{"compound": "Ga₂CuRu₄Mn", "space_group": "No. 123", "method": "PET-OMat-S (machine-learned potential)", "remark": "without LO-TO splitting", "top zone-centre optical mode [cm⁻¹]": 262}
{"compound": "Ti₂SrEuO₆", "space_group": "No. 121", "system": "at a pressure of 4 GPa", "method": "PBEsol+SOC", "magnetic moment per atom [μB/atom]": 0.67}
{"compound": "CmS₂", "space_group": "No. 225", "method": "PBEsol+U", "cell volume per atom [A^3/atom]": 23.2}
{"compound": "VCo5Ga6", "space_group": "Immm", "system": "+3% biaxial strain in the (010) plane", "method": "PBEsol", "remark": "doubtful", "elastic strain energy [meV/atom]": 11.55}
{"compound": "AuRbF₆", "space_group": "No. 148", "method": "r2SCAN0", "calculated direct band gap [eV]": 5.620}
{"compound": "C₂H₄N₄", "space_group": "No. 9", "method": "HSE06+D3(BJ)", "calculated direct band gap [eV]": 6.516}
{"compound": "MgZnHg2SeTe3", "space_group": "Amm2", "method": "r2SCAN", "reciprocal of the direction-averaged inverse hole effective mass [mₑ]": 0.407, "energy per atom referenced to the Pmm2 atomic arrangement [meV/atom]": 2.719}
{"compound": "In₄Fe₂LuY", "space_group": "No. 38", "method": "r2SCAN", "cell volume per atom [A^3/atom]": 21.3}
{"compound": "WTiZrHfS₈", "space_group": "No. 10", "method": "rev-vdW-DF2", "average DOS within approximately ±0.4 eV of the Fermi level [states/eV per atom]": 0.381}
{"compound": "ZnNbNO", "space_group": "No. 129", "method": "BEEF-vdW", "ΔE_f [eV/atom]": -0.61}
{"compound": "Zn₂AgZr", "space_group": "No. 225", "method": "PBEsol", "second-order elastic constant C44 [GPa]": 62.35, "Voigt-Reuss-Hill Poisson ratio ν_VRH": 0.331, "longitudinal sound velocity v_l (polycrystalline) [km/s]": 4.627, "transverse sound velocity v_t of the polycrystalline aggregate [km/s]": 2.327, "θ_D^el [K]": 306.9}
{"compound": "Hf2ZrTiO8", "space_group": "C2/m", "system": "+1.5% biaxial strain in the (001) plane, other dimensions held", "method": "HSE06", "average nearest-neighbour interatomic distance [Å]": 2.029, "minimum first-shell distance around Ti [Å]": 1.987, "largest Ti–ligand distance in the first coordination shell [Å]": 2.029}
{"compound": "SrEu4Ag5", "space_group": "P4/mmm", "method": "HSE06", "cell volume per atom [A^3/atom]": 30.0}
{"compound": "ordered Sr₃Si₀.₇₅Ge₀.₂₅O", "space_group": "No. 6", "system": "under uniaxial strain of +3% in the [001] direction, other dimensions fixed", "method": "HSE06", "calculated direct band gap [eV]": 0.993}
{"compound": "TiGeSeTe₃", "space_group": "No. 36", "method": "LDA", "remark": "doubtful: it includes the strain energy of another functional's geometry", "ΔE_f [eV/atom]": -0.47}
{"compound": "AlCuZr₄", "space_group": "No. 123", "method": "PET-OMat-S (machine-learned potential)", "remark": "without LO-TO splitting", "top zone-centre optical mode [cm⁻¹]": 266}
{"compound": "GaAuZr", "space_group": "No. 194", "method": "PET-OMat-S (machine-learned potential)", "cell volume per atom [A^3/atom]": 18.3}
{"compound": "Ti2MnIr2PdIn2", "space_group": "P-4m2", "method": "r2SCAN", "ρ [g/cm3]": 11.66, "average nearest-neighbour interatomic distance [Å]": 2.690, "lattice constant a [Å]": 4.382, "lattice parameter c [Å]": 6.460, "mean distance between the indium site and the 14 closest atoms [Å]": 2.902}
{"compound": "Ag₃Fe₂Ge", "space_group": "No. 194", "method": "SevenNet-l3i5 (machine-learned potential)", "lowest ω_opt(Γ) (< 0 if imaginary) [cm⁻¹]": -73.06}
{"compound": "Cd₂Au₂ScY", "space_group": "No. 123", "system": "+3% (110) biaxial strain", "method": "r2SCAN", "strain component in the direction normal to (110) [%]": -1.996}
{"compound": "Ta5Ni", "space_group": "P63/mmc", "method": "PBEsol+DMFT", "largest screened d-shell local moment in the paramagnetic phase [μ_B]": 0.068, "maximum instantaneous local moment of a d shell [μ_B]": 1.087, "quasiparticle mass enhancement": 1.046}
{"compound": "Al₄CuNi", "space_group": "No. 12", "method": "MACE-MPA-0 (machine-learned potential)", "lowest ω_opt(Γ) (< 0 if imaginary) [cm⁻¹]": 80.19}
{"compound": "FePdCo₆", "space_group": "No. 25", "method": "PET-OMat-S (machine-learned potential)", "lowest ω_opt(Γ) (< 0 if imaginary) [cm⁻¹]": 94.51}
{"compound": "C11H7AuIN", "space_group": "P-1", "system": "at 4 GPa", "method": "PBEsol+D3(BJ)", "calculated direct band gap [eV]": 2.189}